When luzonite-type In0.25Ga0.75P (space group P-43m) is calculated with DFT-PBE, the mixing enthalpy with respect to F-43m InP and F-43m GaP is 17.23 meV atom⁻¹.

We ran DFT-PBEsol on CuAu-ordered In0.5Ga0.5P (space group P-4m2) (remark: doubtful: it includes the strain energy of another functional's geometry) and found that its mixing enthalpy with respect to F-43m InP and F-43m GaP is 24.03 meV atom⁻¹.